tetragonal NiCaSiGe2 in I4mm; PET-OMat-S (machine-learned potential); bulk modulus B 84 GPa
Tl2SnPbS3 in Cm; DFT-PBEsol; bulk modulus B 30 GPa
monoclinic GaInRb2S4 in P2/m; SevenNet-l3i5 (machine-learned potential); bulk modulus B 47 GPa
orthorhombic AuSr2Sb in Amm2; DFT-PBEsol; bulk modulus B 42 GPa
Mg3ZnSi2O8 in P-3m1; DFT-PBEsol; bulk modulus B 126 GPa
cubic Hg3SnS4 in P-43m; DFT-PBEsol; bulk modulus B 53 GPa
orthorhombic SnCdCu2S2Te2 in Fmm2; PET-OMat-S (machine-learned potential); bulk modulus B 51 GPa
monoclinic AgLi3Sr3BaAs4 in Cm; DFT-r2SCAN; bulk modulus B 45 GPa